Computed values

B3 Be3 F4 Na1 O9 Sr3 in R3m, no. 160 by r2SCAN -> formation energy from the elements -3.17 eV/atom
Ba2 O6 Se1 Sr1 in Fm$\bar{3}$m, no. 225, for T = 600 K by r2SCAN -> phonon frequency below which 50% of the heat is carried 79 cm-1, phonon frequency below which 90% of the heat is carried 310 cm-1